DFT results

| Compound | Symmetry | System | Functional | Remark | Reduction of the lattice thermal conductivity at 300 K [%] | Added thermal resistivity at 300 K [m K/kW] |
|---|---|---|---|---|---|---|
| 4H-SiC | #186 | Ni<sub>C</sub> defect, 4H polytype, C k site, charge state +2, off-site Ni resembling an interstitial-vacancy pair, free-carrier scattering neglected, defect concentration 1×10²⁰ cm⁻³, directionally averaged | r2SCAN + T-matrix and Boltzmann transport | this method missed its lab check on dopants that give free carriers; the defect's scattering is probably a little low | 69 | 5.1 |